Calculations on Mn2NiF6 in P2, monoclinic with r2SCAN+U yield a magnetic moment of 0.6 Bohr magnetons per atom.